1. freestanding ZrO2 membrane with (-101) faces and 8 cation layers, derived from the monoclinic P21/c polymorph, with 1 × (3 O → 2 N) substitution on each surface per 35 Å² cell: r2SCAN+rVV10 (remark: not checked against measurements) mid-film cation–anion polar displacement (in-plane magnitude) 0.056 Å, size of the out-of-plane polar shift between the cation and anion sublattices in the middle of the film 0.000 Å
2. freestanding Hf0.5Zr0.5O2 membrane with (-101) faces and 8 cation layers, derived from the monoclinic P21/c polymorph, Hf/Zr alternating plane by plane, 2×1 in-plane cell, unpassivated: r2SCAN+rVV10 (remark: not checked against measurements) mid-film cation–anion polar displacement (in-plane magnitude) 0.043 Å, size of the out-of-plane polar shift between the cation and anion sublattices in the middle of the film 0.000 Å